Computed values

crystal; space group; system; functional; remark; result
gallium nitride (GaN); -; (B_Ga–Ga_i) defect complex, charge +1, atom: Ga with 1 B at 1.93 Å and 3 N at 1.93 Å, 1.9 Å from the defect; PBEsol ΔSCF on r2SCAN geometries; such values missed their lab check, which had only other elements; Ga 2p BE shift vs. pristine crystal 0.36 eV
an intermediate of the gas-phase ligand exchange NbF5 + AlCl3 → NbClF4 + AlCl2F; -; singlet, with both the old and the new bonds; ωB97M-V//ωB97X-D3(BJ); not checked against measurements; enthalpy relative to the separated reactants at 298 K -119.8 kJ/mol
Ga2S3 monolayer (α-In2Se3 prototype); -; at +1% biaxial strain, in a form that is polar, but stacked as AbBaC, on the polar form's lattice; DFT (r2SCAN); not checked against measurements; total energy minus that of the polar structure 4.19 meV per 5-atom cell
nonpolar orthorhombic Pbcn polymorph of HfO2 at an Si cation fraction of 6.25%; -; Hf30Si2O64 SQS supercell, one configuration, matched to the polar phase's (001) plane at +3% biaxial strain, own lowest-energy orientation; r2SCAN+rVV10; not checked against measurements; energy with respect to the monoclinic-phase film 54.0 meV per formula unit
amorphous HfO2 with 6.7 OH per nm²; -; "bis(ethylcyclopentadienyl)ruthenium adsorbed on a full inhibitor layer of (dimethylamino)trimethylsilane (bound by SiMe3(NMe2) + H* → SiC3H9* + C2H7N; 2.5 per nm²), less one molecule per cell,, 1.19 nm² cell, gas at 10 Pa"; transition-state theory on r2SCAN+rVV10; "not checked against measurements; one patch of a glass that a learned potential made; with estimated vibrations"; base-10 logarithm of the equilibrium fractional coverage of the intact adsorbate at 250 °C, without reactions -5.1
2-atom Rh nanocluster on the Si(100)-(2×1) surface whose dimer atoms are each terminated by one F; -; minimum-energy geometry found, adsorbate–surface reaction allowed; HSE06+D3(BJ)//r2SCAN+rVV10; "the same calculation in r2SCAN+rVV10 missed its lab check; an atom lies within the surface; it reacts with the surface, and a lower structure may well be missing"; "binding energy per atom relative to isolated adatoms (positive = bound) 0.27 eV; cohesive energy per atom of the adsorbed cluster, including its bonding to the surface, vs. free atoms (positive = bound) 4.73 eV"
step in which adsorbed CH3CH and adsorbed O react to give adsorbed CH3C and adsorbed OH on Mo(110); -; -; harmonic transition-state theory on r2SCAN+rVV10//rev-vdW-DF2; the same calculation in rev-vdW-DF2 missed its lab check on barriers; "log10 of the forward reaction rate per site in s⁻¹ at unit coverages and 200 °C 1.7; log10 of the forward reaction rate per site in s⁻¹ at unit coverages and 300 °C 3.7; log10 of the forward reaction rate per site in s⁻¹ at unit coverages and 400 °C 5.1; log10 of the site-normalized backward rate constant in s⁻¹ at unit coverages, 300 °C 6.0"
B2 AuCd; -; r2SCAN-optimized geometry; LAK + Boltzmann transport with a constant mean free path; "not checked against measurements; the lattice has imaginary phonons at 295 K in one or more functionals"; "transverse ordinary magnetoresistance Δρ/ρ_0 (three-axis mean, B × mean free path = 100 T·nm) 0.45 %; transverse ordinary magnetoresistance Δρ/ρ_0 (three-axis mean, B × mean free path = 1000 T·nm) 17 %; orbital LMR at B × MFP = 100 T nm (mean of three axes) 0.19 %; orbital LMR at B × MFP = 1000 T nm (mean of three axes) 6.5 %"
In2O3 (amorphous); -; In atom (bonded to 5 O at 2.02 to 2.29 Å), quenched sample no. 3, free of defects; LAK on r2SCAN geometries; "such values missed their lab check, which had only other elements; a learned potential made the glass"; ¹¹⁵In quadrupolar coupling constant C_Q 303 MHz
a-InGaO (In:Ga = 1:2); -; "O atom (bonded to 2 In and 1 Ga; to 3 In and 1 Ga without the defect; 3.11 Å from the defect) at interstitial H (charge -1; as a hydroxyl; nearest metals In at 2.6 Å, In at 2.8 Å, Ga at 2.9 Å, Ga at 3.0 Å and Ga at 3.4 Å)"; LAK on r2SCAN geometries; "such values missed their lab check; a learned potential made the glass; metals trap two of the electrons, and in HSE06 such forms are almost never as stable as charge +1; the sign means little, as η is near 1"; ¹⁷O NMR quadrupolar coupling parameter C_Q -3.48 MHz
the gas-phase ion-pair formation e⁻ + ZrF4(AsH3) → ZrF3(AsH3)⁺ + F⁻ + e⁻; -; -; r2SCAN-D4//ωB97X-D3(BJ); not checked against measurements; E_th (thermochemical, 0 K) 9.66 eV
vacancy-compensated Sc-doped Pca2₁ HfO2, Sc on 6.25% of cation sites and vacancies on 1.56% of O sites; -; (001) thin film, in-plane biaxial strain -3%, one Hf30Sc2O63 quasirandom supercell, homogeneous ferroelectric switching with the path passing through the tetragonal polymorph; DFT-PBEsol; not checked against measurements; "energy barrier to polarisation reversal, ΔE_b 62.1 meV per formula unit; energy of the switched state relative to the initial state, with the dopant sites unchanged 6.4 meV per formula unit; P_s = ΔP/2 along the c axis 59.2 μC cm⁻²"
vanadium disilicide (VSi2); P6_222; point defect H_i, H at its preferred site, with 2 V and 2 Si in its coordination shell; DFT (r2SCAN); -; "minimum H-V distance 1.76 Å; minimum H-Si distance 1.79 Å; distance between the H atom and the closest Si site of the perfect lattice 1.64 Å"
CH2N* → CH2* + N* on Si-terminated HfSi(210) (b < c < a); -; -; RPBE//rev-vdW-DF2; not checked against measurements; surface reaction energy ΔE, each adsorbate in its own cell -0.38 eV
the reaction HMe-amd* → Me-amd* + H* on Cu(111); -; HMe-amd: N,N'-dimethylacetamidine, Me-amd: N,N'-dimethylacetamidinate; harmonic transition-state theory on rev-vdW-DF2; this method missed its lab check on barriers; "200 °C forward rate constant, log10(k/s⁻¹) 5.7; 300 °C forward rate constant, log10(k/s⁻¹) 6.9; 400 °C forward rate constant, log10(k/s⁻¹) 7.7; log10 of the site-normalized backward rate constant in s⁻¹ at unit coverages, 300 °C 6.5; log10 of the reaction probability per incident gas molecule at 300 °C -2.2"
corundum (alumina); -; point defect Si_Al, charge 0, spin 1/2, about C3 symmetry, nucleus: Si with 3 O at 1.73 Å, part of the defect and with the most spin; r2SCAN on HSE06 geometries; "this charge is never the stable one; the isotropic part lacks core polarization"; "isotropic HFCC of ²⁹Si -2577 MHz; anisotropic ²⁹Si hyperfine constant b (A∥ = a + 2b) -45.5 MHz"
gas-phase dissociation ZnMeCl → ZnMe + Cl; -; -; r2SCAN-D4//ωB97X-D3(BJ); not checked against measurements; energy required to break the bond at T = 0 K 4.66 eV
regular Si-O bond near the interface of SiO2 on Si0.75Ge0.25(001) strained to Si; -; 0.6 Å into the Si0.75Ge0.25 from interface 1, total charge 0, reaction: Si-O + H2 → Si-H + H-O; HISS + transition-state theory with a kT/h prefactor; "one path at one site in one model; the reactants have a lower arrangement; not checked against measurements"; "base-10 logarithm of the zero-point-corrected forward rate in s⁻¹ at 125 °C -17.9; base-10 logarithm of the zero-point-corrected forward rate in s⁻¹ at 400 °C -5.1"
O-transfer step from adsorbed CCHCHCO to the Rh(111) surface, CCHCHCO* → CCHCHC* + O*; -; -; RPBE//rev-vdW-DF2; -; energy barrier for the surface reaction from the adsorbed initial state 1.71 eV
gaseous V(OH)3; -; name: trihydroxovanadium; B2GP-PLYP-D3(BJ)//ωB97X-D3(BJ); not checked against measurements; "VIE 8.18 eV; adiabatic ionization potential 7.39 eV; VEA 0.27 eV; EA (adiabatic) 0.88 eV; negative-ion vertical detachment energy 1.47 eV"
a free-standing (011) film of 12 cation layers cut from polar orthorhombic (Pca21) Hf0.5Zr0.5O2; -; polar axis c, Hf and Zr in alternate planes, with 3 H2O taken up on each face and 1 × (H⁺ taken off on the positive face and H⁺ added on the negative face) per 37 Å² cell; one-shot HSE06 on r2SCAN+rVV10 orbitals and geometries; "not checked against measurements; rough, as the bare film leaves this phase"; E_ads(H2O) per cell vs. the bare slab (negative = favourable) -6.554 eV
the reaction cyclo[C(CHCH)CHCHCHCH]* → cyclo[C(CHC)CHCHCHCH]* + H* on Ru(0001); -; -; rev-vdW-DF2; this method missed its lab check; energy barrier for the surface reaction from the adsorbed initial state 0.36 eV
the reaction cyclo[C(CC)CCHCHCH]* → cyclo[CCCHCHCH]* + C2* on Al/Ir-terminated IrAl(110); -; -; rev-vdW-DF2; not checked against measurements; surface reaction energy ΔE, each adsorbate in its own cell 0.31 eV
InGaZnO4 (amorphous); -; "Ga atom (bonded to 5 O; 3.43 Å from the defect) at an O vacancy holding two H (charge 0; as two H on metals; the missing O was bonded to 2 In, 1 Ga and 1 Zn; nearest metals Ga at 2.1 Å, In at 2.2 Å, Zn at 2.3 Å, In at 2.5 Å and Zn at 3.2 Å)"; LAK on r2SCAN geometries; "such values missed their lab check; a learned potential made the glass; the sign means little, as η is near 1"; quadrupole interaction constant C_Q of the ⁷¹Ga nucleus 13.5 MHz